DFT results

Calculations on the gas-phase dissociative ionization e⁻ + WO2Me2 → WO2Me + CH3⁺ + 2 e⁻ with CCSD(T)//ωB97X-D3(BJ) (remark: not checked against measurements; some of this molecule's thresholds have a large triples correction) yield a thermochemical threshold at 0 K of 13.31 eV.
With rev-vdW-DF2, we obtain for the elementary step AlH3Cl* + * → AlH3* + Cl* on Al3Ti(110) with Al termination (remark: this method puts whole depositions too far uphill) a reaction energy with each species adsorbed separately of 0.15 eV.
With HSE06 on r²SCAN+rVV10 geometries, we obtain for polar orthorhombic ZrO2 with Ge substituting for 6.25% of the cations (εxx = εyy = +1% referred to the polar phase's (001) plane, this phase's own lowest-energy orientation, one SQS realization, Zr30Ge2O64) (remark: not checked against measurements) a computed band gap (counting any defect levels) of 5.46 eV.
Calculations on the gas-phase reaction Al(CH3CH(CH2)CH3)2(EtCp) → AlH(CH3CH(CH2)CH3)(EtCp) + CH3C(CH2)CH3 with ωB97M-V//PBE0-D3(BJ) (remark: this method missed its lab check) yield a ΔrH(298 K) of 103.6 kJ/mol.
Calculations on LiPtGa2 (space group Fm-3m, no. 225) (cell and coordinates from the r²SCAN meta-GGA) with PBEsol + Boltzmann transport with a constant mean free path (remark: the same calculation in r2SCAN missed its lab check) yield a single-band carrier concentration at 295 K from the absolute value of the mean RH of 3.37 ×10²² cm⁻³ and a μH/λ at 295 K (mean free path λ in nm) of 1.67 cm2/V·s.
Calculations on an O atom (bonded to 4 Zn; 3.10 Å from the defect) at an O vacancy (charge 0; the missing O was bonded to 2 In and 2 Zn; nearest metals In at 1.4 Å, Zn at 2.1 Å, In at 2.7 Å, Zn at 3.2 Å and Zn at 3.3 Å) in a-InZnO (In:Zn = 1:3) with LAK on r²SCAN geometries (remark: such values missed their lab check; a learned potential made the glass; includes a lasting rearrangement of the glass) yield an oxygen-17 quadrupolar coupling C_Q of 3.07 MHz.
With HSE06//r²SCAN+rVV10, we obtain for the initially bare rutile SnO2(110) surface at HCl coverage of 7.0 nm⁻² (cell area 1.29 nm²) (remark: a rebuilt layer, which a real surface needn't reach; sensitive to the slab's thickness) a vacuum-referenced VBM of the slab's upper half of -8.09 eV and a conduction band edge of the slab's upper half on the absolute (vacuum) scale of -5.69 eV.
With HISS, we obtain for Re replacing Zr in monoclinic zirconia (spin-polarized, total moment 3 μB at charge state 0 and 2 μB at charge state -1) (remark: the host also self-traps holes; such values missed their lab check) a photoluminescence linewidth at 0 K for recombination of a valence-band hole with the defect in charge state -1 of 0.58 eV.
With r²SCAN+rVV10, we obtain for Hf-substituted rutile TiO2 (4 Hf_Ti per 8-f.u. cell) (stress-free monoclinic Cm structure, one SQS configuration) (remark: not checked against measurements) a mean distance between titanium and its coordinating neighbours of 1.958 Å, a shortest Ti bond length of 1.847 Å, an effective coordination number (ECoN) of Ti of 5.7, a largest deviation of Ti from its ideal lattice site of 0.21 Å, a mean distance between hafnium and its coordinating neighbours of 2.070 Å and a shortest Hf bond length of 2.038 Å.
With ωB97X-D3(BJ), we obtain for gaseous TiCp (name: (cyclopentadienyl)titanium) (remark: a ground state's spin is unsure) a shortest distance from the central titanium atom to a ligand carbon atom of 2.346 Å and a center-to-ligand d_max(Ti–C) of 2.412 Å.
Calculations on the reaction aniline → NHPh* + H* (by N-H scission, opening one of the surface's Si-Si bonds) on Si(100)-2×1:H, with a single H on every dimer atom (supercell area of 1.18 nm²) with r²SCAN+rVV10 (remark: not checked against measurements) yield a ΔE, separated reactants → adsorbed products of -0.59 eV.
With RPBE//rev-vdW-DF2, we obtain for the surface reaction BBr(ads) → B(ads) + Br(ads) on Mo(110) (remark: not checked against measurements) a reaction energy with each species adsorbed separately of -0.74 eV.
Calculations on the gas-phase dissociation RhH(chd) → Rh(chd) + H (chd: 1,3-cyclohexadiene) with B2GP-PLYP-D3(BJ)//ωB97X-D3(BJ) (remark: not checked against measurements) yield a bond dissociation energy at 0 K of 3.09 eV.
With r2SCAN meta-GGA, we obtain for an O atom (bonded to 3 Ga; to 4 Ga without the defect; 2.40 Å from the defect) at an O vacancy holding two H (charge +2; as one H on metal and a hydroxyl; the missing O was bonded to 2 Ga and 2 Zn; nearest metals Ga at 1.8 Å, Zn at 2.2 Å, Ga at 2.3 Å, Zn at 2.5 Å and Ga at 3.2 Å) in amorphous Ga-Zn oxide (Ga:Zn = 5:1) (remark: not checked against measurements; a learned potential made the glass; without the cell's charged background, about 0.2 eV higher per unit of positive charge; with the core hole its sign may differ) an initial-state O 1s binding energy relative to the average for oxygen in the defect-free film of 0.17 eV and an initial-state O 1s core-level binding energy shift relative to the same atom in the defect-free structure of 0.35 eV.
Calculations on the gas-phase protolysis Pt(CH3)2(cod) + N2H4 → Pt(NH2NH)(CH3)(cod) + CH4 (cod: 1,5-cyclooctadiene) with r²SCAN-D4//ωB97X-D3(BJ) (remark: the same calculation in ωB97M-V missed its lab check on activation energies) yield a ΔH‡(298 K) relative to separated reactants on the singlet surface of 128.3 kJ/mol.
Calculations on the etch step (*O)2Si(CH3)2 + H2O(g) → (*O)2Si(CH3)(OH) + CH4(g) (H2O replacing CH3) on amorphous SiO2 surface bearing 4.1 Si-CH3 groups per square nanometer (1.45 nm² slab cell, reaction at the Si with starting bonds of 1.64 and 1.65 Å to O and 1.84 and 1.85 Å to C, of which the 1.85 Å one is cleaved) with rev-vdW-DF2//r²SCAN+rVV10 (remark: not checked against measurements; one patch of a glass that a learned potential made; one site of one small amorphous model) yield an adsorption energy E_ads before reaction (negative = exothermic) of -0.33 eV and a reaction energy E_rxn (separated reactants to separated products, best of the sites sampled) of -1.80 eV.
With r²SCAN with HSE06 band edges + a polaron self-interaction correction, we obtain for Ba replacing Y in C-type yttrium oxide (lattice site of multiplicity 8 and Wyckoff letter a, bonded to 6 O, bond lengths averaging 2.28 Å) (remark: the host's gap may be too narrow; this method missed its lab check) an ε(0/1-) − Ev of 1.14 eV and an Ec − ε(0/1-) of 4.52 eV.
Calculations on an added hydrogen atom in amorphous TiSi (mean of the supercells, without zero-point correction) with r2SCAN meta-GGA (remark: not checked against measurements; for H in metallic glasses such barriers are mostly above the measured ones; a learned potential made the glass) yield a permeation activation energy (per atom, referenced to gas-phase H2) of 0.65 eV and an activation energy of the diffusion coefficient of 1.15 eV.
With HSE06 (relaxed in HSE06), we obtain for vacant O site in amorphous In–Ga–Zn oxide (In:Ga:Zn = 2:1:3) (162-atom model no. 7, EF = E_CBM, chemical potential from ½O2) (remark: a learned potential made the glass; not checked against measurements) a formation energy of the energetically most favourable site, charge +2 of 2.26 eV and a formation energy of the energetically most favourable site, charge 0 of 2.60 eV.
Calculations on the reaction 2 Ni(PF3)4(g) + SiHCl3(g) + H2(g) → Ni2Si(s) + 8 PF3(g) + 3 HCl(g) with ωB97M(2) with measured sublimation enthalpies and rev-vdW-DF2's formation energy of the solid (remark: the same calculation in ωB97M-V missed its lab check) yield a ΔH_rxn(298 K) of 8.05 eV.
With r²SCAN+rVV10//rev-vdW-DF2, we obtain for the reaction Ru(CH2CHCHCH2)(PhEt)(g) + 16 CH3CH2OH(g) → Ru(s) + 16 CH3CHO(g) + 12 CH4(g) (PhEt: ethylbenzene) (remark: this method missed its lab check, putting depositions too far uphill) a ΔE_rxn (electronic) of 1.85 eV, a Gibbs free energy change at 200 °C for gaseous reactants and products each at 1 bar of -8.22 eV, a Gibbs free energy change at 300 °C for gaseous reactants and products each at 1 bar of -9.92 eV and a Gibbs free energy change at 400 °C for gaseous reactants and products each at 1 bar of -11.60 eV.
With HSE06 ΔSCF on r²SCAN geometries, we obtain for Li on Zn's site next to W on In's site in InGaZnO4 (space group P2/m) (Ga and Zn ordered in rows, charge +2, on the In site with 6 O at 2.15 to 2.21 Å, atom: Li with 5 O at 1.95 to 2.22 Å, part of the defect) (remark: such values missed their lab check, which had only other elements) a Li 1s BE shift referenced to the lithium-on-zinc defect with charge -1 of 0.96 eV.
With harmonic transition-state theory on RPBE//rev-vdW-DF2, we obtain for SiFI3* → SiFI2* + I* on the Si-terminated C54-TiSi2(111) surface a log10(k_rev/s⁻¹) at 300 °C, per site at unit coverages of 1.5 and a reactive sticking coefficient at 300 °C (log10) of -10.4.
With r²SCAN+rVV10, we obtain for an α-In2Se3 monolayer (at -1% biaxial strain, in a form with sixfold metals and the middle anion moved along a lattice vector, on the polar form's lattice) (remark: not checked against measurements) an energy relative to the polar phase of -13.84 meV per 5-atom cell.